First-principles data

Compound  Symmetry  System  experiment  Theory  Vacuum work function [eV]
hexagonal CaIr3B2(11-21) surface  P6/mmm  -  -  r2SCAN  4.2
TiPt8  I4/mmm  (110) surface  -  r2SCAN  5.4
tetragonal La5Ag3(104) surface  P4/mmm  -  -  r2SCAN  3.0
tetragonal TiFePt2(102) surface  I4/mmm  -  -  r2SCAN  4.1
Au5Tl  P6/mmm  (20-21) surface  -  r2SCAN  4.4
orthorhombic Sc3Ni3Al(010) surface  Cmcm  no spin  -  r2SCAN  2.7
rhombohedral ZrB(0001) surface  R-3m  -  ZrB (Fm-3m): work function = 4.48 eV (Richardson work function, thermionic emission)  r2SCAN  4.7
Zr5Pt3  P63/mcm  (10-12) surface  -  r2SCAN  3.9
L12 Mn3Sb(111) surface  -  -  -  r2SCAN  4.0
orthorhombic MnB4(101) surface  Pnnm  -  -  r2SCAN  4.9
monoclinic Fe5Ge2(31-1) surface  C2/m  -  -  r2SCAN+rVV10  4.7
GdNi2P2  I4/mmm  (116) surface  -  r2SCAN  3.7